Simulation summary

[HSE06-D3(BJ)//r2SCAN+rVV10] β-Si3N4(0001) with 6.0 NH2 and 6.0 NH per nm², reaction B-N-H* + AlCl3 → B-N-AlCl2* + HCl (next cycle's ligand exchange; following N-H* + BCl3 → N-BCl2* + HCl and then N-BCl2* + NH3 → N-BCl(NH2)* + HCl and then N-BCl(NH2)* + NH3 → N-B(NH2)2* + HCl; the grafted B is bonded to one NH of the surface), 1.50 nm² cell: theoretical thin-slab band gap including surface states before the reaction = 4.17 eV, E_HOMO (slab, vs. vacuum, before reaction) = -4.92 eV, vacuum-referenced LUMO level of the slab prior to the reaction = -0.75 eV, theoretical E_LUMO − E_HOMO of the thin slab in the TS configuration (surface states counted) = 4.78 eV, theoretical post-reaction bandgap of the thin slab with surface states included and any volatile product desorbed = 4.87 eV, ε_HOMO of the product slab relative to the vacuum level after removal of any volatile product = -6.24 eV
[HSE06-D3(BJ)//r2SCAN+rVV10] Si(100)-(2×1) with a monolayer of hydrogen (one H on every dimerized Si), reaction Si-H* + SiH(NMe2)3 → Si-NMe2* + SiH2(NMe2)2 (ligand's swap with surface hydrogen), 1.18 nm² surface cell (remark: its k-points omit Γ, so the gap may be too wide): theoretical thin-slab band gap including surface states before the reaction = 2.12 eV, E_HOMO (slab, vs. vacuum, before reaction) = -5.50 eV, vacuum-referenced LUMO level of the slab prior to the reaction = -3.38 eV, theoretical post-reaction bandgap of the thin slab with surface states included and any volatile product desorbed = 2.05 eV, ε_HOMO of the product slab relative to the vacuum level after removal of any volatile product = -5.17 eV, energy of the slab's lowest unoccupied state relative to the vacuum level after reaction and removal of any gas-phase product = -3.12 eV
[HSE06-D3(BJ)//r2SCAN+rVV10] (101)-oriented alpha-cristobalite SiO2 with a silanol number of 4.9 OH/nm2 (all single silanols), reaction O-GeF3* + H2O → O-GeF2(OH)* + HF (co-reactant's ligand exchange; following O-H* + GeF4 → O-GeF3* + HF; the grafted Ge is bonded to one O of the surface), 1.63 nm² surface cell: theoretical thin-slab band gap including surface states before the reaction = 6.89 eV, E_HOMO (slab, vs. vacuum, before reaction) = -9.24 eV, vacuum-referenced LUMO level of the slab prior to the reaction = -2.35 eV, theoretical E_LUMO − E_HOMO of the thin slab in the TS configuration (surface states counted) = 7.67 eV, theoretical post-reaction bandgap of the thin slab with surface states included and any volatile product desorbed = 7.31 eV, ε_HOMO of the product slab relative to the vacuum level after removal of any volatile product = -9.19 eV